Relaxed structures from a DFT study of 4H-SiC (P63mc) with Zn on 1.56% of the Si sites (7.6×10²⁰ cm⁻³); periodic array of neutral dopants, site beside 4 C (hexagonal), at the undoped r2SCAN lattice

They can include metastable forms, forms that only their symmetry keeps from distorting, and reference structures, such as a clean host or a free molecule. Many lattices were held, and may come from another functional.

A doped cell (64 C, 63 Si and 1 Zn atoms), relaxed in r2SCAN on the undoped crystal's lattice:
128
Lattice="0 0 10.0772 12.3113 0 0 -6.1556 10.6619 0" pbc="T T T"
Si 4.617 2.665 -0.001
Si 10.772 2.663 0.001
Si -3.078 5.331 0
Si 0 5.331 0
Si -1.539 7.997 0
Si 1.541 7.998 0.001
Si 7.692 7.998 0.001
C 0.12 0.069 1.829
C 9.114 0.069 1.829
C 4.617 7.858 1.829
C 3.092 0.002 1.887
C 6.141 0.002 1.887
C -1.539 2.668 1.889
C 1.548 2.677 1.887
C 4.617 2.665 1.887
C 7.685 2.677 1.887
C -3.076 5.332 1.888
C -0.002 5.332 1.888
C 3.073 5.317 1.887
C 6.161 5.317 1.887
C -4.614 7.995 1.889
C -1.539 7.994 1.888
C 1.537 7.995 1.889
Si -0.001 1.777 2.524
Si 3.078 1.777 2.522
Si 6.156 1.777 2.522
Si 9.234 1.777 2.524
Si -1.539 4.443 2.521
Si 1.532 4.446 2.525
Si 4.617 4.443 2.522
Si 7.701 4.446 2.525
Si -3.077 7.108 2.521
Si -0.001 7.108 2.521
Si 3.078 7.109 2.524
Si 6.156 7.109 2.524
Si -4.617 9.773 2.524
Si -1.539 9.766 2.525
Si 1.539 9.773 2.524
Zn 4.617 9.773 2.552
C 0 1.776 4.416
C 3.078 1.777 4.414
C 6.156 1.777 4.414
C 9.233 1.776 4.416
C -1.539 4.443 4.415
C 1.537 4.443 4.414
C 4.617 4.442 4.414
C 7.696 4.443 4.414
C -3.077 7.108 4.415
C 0 7.108 4.415
C 3.079 7.108 4.416
C 6.155 7.108 4.416
C -4.617 9.774 4.416
C -1.539 9.771 4.414
C 1.54 9.774 4.416
C 4.617 9.773 4.547
Si 1.537 2.665 5.037
Si 4.617 2.665 5.037
Si 7.696 2.665 5.037
Si 10.772 2.663 5.038
Si -3.077 5.331 5.04
Si -0.001 5.331 5.04
Si 3.078 5.333 5.037
Si 6.156 5.333 5.037
Si -1.539 7.996 5.04
Si 1.541 7.998 5.038
Si 7.692 7.998 5.038
Si -3.079 10.661 5.037
Si 0.002 10.661 5.037
Si 4.617 8.007 5.053
Si 3.087 10.657 5.053
Si 6.147 10.657 5.053
C 0.012 0.007 6.946
C 3.081 -0.001 6.923
C 6.153 -0.001 6.923
C 9.222 0.007 6.946
C -1.539 2.666 6.926
C 1.54 2.669 6.923
C 4.617 2.665 6.925
C 7.694 2.669 6.923
C -3.077 5.331 6.928
C 0 5.331 6.928
C 3.076 5.329 6.923
C 6.158 5.329 6.923
C -4.616 7.996 6.926
C -1.539 7.996 6.928
C 1.539 7.996 6.926
C 4.617 7.983 6.946
Si 1.547 0.893 7.556
Si 4.617 0.888 7.555
Si 7.686 0.893 7.556
Si 10.772 0.889 7.56
Si 0 3.554 7.557
Si 3.078 3.554 7.555
Si 6.156 3.554 7.555
Si 9.234 3.554 7.557
Si -1.539 6.219 7.558
Si 1.539 6.22 7.557
Si 4.617 6.21 7.556
Si 7.694 6.22 7.557
Si -3.078 8.885 7.557
Si 0 8.885 7.557
Si 3.077 8.885 7.56
Si 6.156 8.885 7.56
C 1.555 0.898 9.439
C 4.617 0.889 9.45
C 7.679 0.898 9.439
C 3.079 3.553 9.45
C 6.155 3.553 9.45
C 4.617 6.201 9.439
C 10.772 0.891 9.453
C 0 3.554 9.453
C 9.233 3.554 9.453
C -1.539 6.219 9.453
C 1.539 6.219 9.453
C 7.694 6.219 9.453
C -3.078 8.885 9.453
C 0 8.885 9.453
C 3.076 8.884 9.453
C 6.158 8.884 9.453
Si 0.006 0.004 10.069
Si 3.078 0.001 10.076
Si 6.155 0.001 10.076
Si 9.227 0.004 10.069
Si 1.54 2.666 10.076
Si 7.694 2.666 10.076
Si 3.078 5.33 10.076
Si 6.155 5.33 10.076
Si 4.617 7.989 10.069

A doped cell (64 C, 63 Si and 1 Zn atoms), relaxed in r2SCAN on the undoped crystal's lattice:
128
Lattice="0 0 10.0772 12.3113 0 0 -6.1556 10.6619 0" pbc="T T T"
Zn 0 0 0.039
Si -1.538 2.667 0.003
Si 1.538 2.667 0.003
Si 4.616 2.665 0.002
Si 7.695 2.665 0.002
Si -3.071 5.335 0.005
Si 3.071 5.335 0.005
Si 6.156 5.331 0.002
Si -4.615 7.997 0.003
Si 4.615 7.997 0.003
Si -3.077 10.66 0.003
Si 0 10.654 0.005
Si 3.077 10.66 0.003
C 3.078 -0.001 1.891
C 9.234 -0.001 1.891
C -1.538 2.666 1.891
C 1.538 2.666 1.891
C 4.616 2.665 1.889
C 7.695 2.665 1.889
C -3.077 5.332 1.889
C 0 5.331 1.887
C 3.077 5.332 1.889
C 6.156 5.331 1.889
C -4.616 7.997 1.891
C -1.539 7.996 1.887
C 1.539 7.996 1.887
C 4.616 7.997 1.891
C 0 10.661 1.889
C 0 0 2.042
Si 0 1.773 2.534
Si 3.076 1.776 2.519
Si 6.156 1.777 2.519
Si 9.235 1.776 2.519
Si -1.538 4.442 2.519
Si 1.538 4.442 2.519
Si 4.617 4.443 2.519
Si 7.695 4.443 2.519
Si -3.078 7.109 2.519
Si 0 7.108 2.518
Si 3.078 7.109 2.519
Si 6.156 7.11 2.519
Si -4.62 9.775 2.534
Si -1.54 9.773 2.519
Si 1.54 9.773 2.519
Si 4.62 9.775 2.534
C 0 1.792 4.434
C 3.077 1.777 4.414
C 6.156 1.777 4.414
C 9.234 1.777 4.414
C -1.539 4.446 4.412
C 1.539 4.446 4.412
C 4.617 4.442 4.414
C 7.695 4.442 4.414
C -3.075 7.106 4.412
C 0 7.108 4.412
C 3.075 7.106 4.412
C 6.156 7.109 4.414
C -4.604 9.766 4.434
C -1.536 9.772 4.412
C 1.536 9.772 4.412
C 4.604 9.766 4.434
Si 0 0 5.034
Si 6.156 -0.001 5.036
Si -1.539 2.671 5.038
Si 1.539 2.671 5.038
Si 4.616 2.665 5.037
Si 7.695 2.665 5.037
Si -3.077 5.331 5.036
Si 0 5.332 5.037
Si 3.077 5.331 5.036
Si 6.156 5.332 5.037
Si -4.612 7.994 5.038
Si -1.538 7.996 5.037
Si 1.538 7.996 5.037
Si 4.612 7.994 5.038
Si -3.073 10.659 5.038
Si 3.073 10.659 5.038
C 0 0 6.931
C 6.156 -0.001 6.925
C -1.54 2.674 6.92
C 1.54 2.674 6.92
C 4.617 2.666 6.927
C 7.694 2.666 6.927
C -3.077 5.331 6.925
C 0 5.332 6.925
C 3.077 5.331 6.925
C 6.156 5.331 6.927
C -4.61 7.991 6.92
C -1.538 7.996 6.925
C 1.538 7.996 6.925
C 4.61 7.991 6.92
C -3.07 10.658 6.92
C 3.07 10.658 6.92
Si 1.551 0.896 7.555
Si 4.618 0.889 7.558
Si 7.693 0.889 7.558
Si 10.76 0.896 7.555
Si 0 3.554 7.555
Si 3.079 3.555 7.558
Si 6.156 3.554 7.557
Si 9.233 3.555 7.558
Si -1.539 6.219 7.556
Si 1.539 6.219 7.556
Si 4.616 6.218 7.558
Si 7.695 6.218 7.558
Si -3.078 8.885 7.555
Si 0 8.885 7.556
Si 3.078 8.885 7.555
Si 6.156 8.871 7.555
C 1.658 0.957 9.4
C 10.654 0.957 9.4
C 6.156 8.748 9.4
C 4.631 0.889 9.452
C 7.68 0.889 9.452
C 0 3.557 9.45
C 3.086 3.566 9.452
C 6.156 3.554 9.452
C 9.226 3.566 9.452
C -1.537 6.22 9.451
C 1.537 6.22 9.451
C 4.61 6.206 9.452
C 7.701 6.206 9.452
C -3.075 8.883 9.45
C 0 8.883 9.451
C 3.075 8.883 9.45
Si 0 5.332 10.076
Si -1.538 7.996 10.076
Si 1.538 7.996 10.076

A doped cell (64 C, 63 Si and 1 Zn atoms, net moment 2 μB), relaxed in r2SCAN on the undoped crystal's lattice:
128
Lattice="0 0 10.0772 12.3113 0 0 -6.1556 10.6619 0" pbc="T T T"
Si 3.079 0 -0.001
Si 6.154 0 -0.001
Si -1.539 2.664 0.001
Si 1.54 2.667 -0.001
Si 7.693 2.667 -0.001
Si -3.078 5.331 0
Si 0 5.331 0
Si 3.077 5.329 -0.001
Si 6.156 5.329 -0.001
Si -4.618 7.997 0.001
Si -1.539 7.996 0
Si 1.54 7.997 0.001
C 0.125 0.072 1.834
C 9.109 0.072 1.834
C 4.617 7.853 1.834
C 3.092 0.002 1.887
C 6.141 0.002 1.887
C -1.539 2.668 1.89
C 1.548 2.677 1.887
C 4.617 2.665 1.887
C 7.686 2.677 1.887
C -3.076 5.332 1.889
C -0.002 5.332 1.889
C 3.072 5.317 1.887
C 6.161 5.317 1.887
C -4.614 7.995 1.89
C -1.539 7.995 1.889
C 1.536 7.995 1.89
Si 0.002 1.783 2.523
Si 3.078 1.777 2.52
Si 6.155 1.777 2.52
Si 9.232 1.783 2.523
Si -1.539 4.444 2.521
Si 1.534 4.445 2.523
Si 4.617 4.442 2.52
Si 7.699 4.445 2.523
Si -3.077 7.107 2.521
Si -0.001 7.107 2.521
Si 3.073 7.103 2.523
Si 6.16 7.103 2.523
Si -4.61 9.772 2.523
Si -1.539 9.768 2.523
Si 1.532 9.772 2.523
Zn 4.617 9.773 2.536
C 0.001 1.778 4.416
C 3.078 1.777 4.414
C 6.155 1.777 4.414
C 9.232 1.778 4.416
C -1.539 4.443 4.416
C 1.537 4.443 4.414
C 4.617 4.442 4.414
C 7.696 4.443 4.414
C -3.077 7.108 4.416
C 0 7.108 4.416
C 3.077 7.106 4.416
C 6.156 7.106 4.416
C -4.615 9.774 4.416
C -1.539 9.772 4.414
C 1.537 9.774 4.416
C 4.617 9.773 4.555
Si 0.001 0 5.048
Si 3.078 -0.001 5.037
Si 6.155 -0.001 5.037
Si 9.233 0 5.048
Si -1.539 2.664 5.038
Si 1.539 2.666 5.037
Si 4.617 2.665 5.037
Si 7.695 2.666 5.037
Si -3.077 5.331 5.04
Si -0.001 5.331 5.04
Si 3.077 5.331 5.037
Si 6.156 5.331 5.037
Si -4.618 7.997 5.038
Si -1.539 7.996 5.04
Si 1.54 7.997 5.038
Si 4.617 7.996 5.048
C 0.01 0.006 6.943
C 3.081 -0.001 6.924
C 6.153 -0.001 6.924
C 9.224 0.006 6.943
C -1.539 2.666 6.927
C 1.54 2.668 6.924
C 4.617 2.665 6.925
C 7.693 2.668 6.924
C -3.078 5.331 6.928
C 0 5.331 6.928
C 3.076 5.329 6.924
C 6.158 5.329 6.924
C -4.616 7.996 6.927
C -1.539 7.996 6.928
C 1.538 7.996 6.927
C 4.617 7.985 6.943
Si 1.547 0.893 7.555
Si 4.617 0.889 7.556
Si 7.686 0.893 7.555
Si 10.772 0.89 7.559
Si 0 3.554 7.558
Si 3.078 3.554 7.556
Si 6.155 3.554 7.556
Si 9.233 3.554 7.558
Si -1.539 6.219 7.559
Si 1.539 6.219 7.558
Si 4.617 6.21 7.555
Si 7.694 6.219 7.558
Si -3.078 8.885 7.558
Si 0 8.885 7.558
Si 3.077 8.884 7.559
Si 6.157 8.884 7.559
C 1.553 0.897 9.441
C 7.681 0.897 9.441
C 4.617 6.203 9.441
C 4.617 0.889 9.451
C 10.772 0.89 9.453
C 0 3.554 9.453
C 3.079 3.554 9.451
C 6.155 3.554 9.451
C 9.233 3.554 9.453
C -1.539 6.219 9.454
C 1.539 6.219 9.453
C 7.694 6.219 9.453
C -3.078 8.885 9.453
C 0 8.885 9.453
C 3.076 8.884 9.453
C 6.157 8.884 9.453
Si 0.006 0.004 10.066
Si 9.227 0.004 10.066
Si 4.617 2.665 10.076
Si 4.617 7.989 10.066
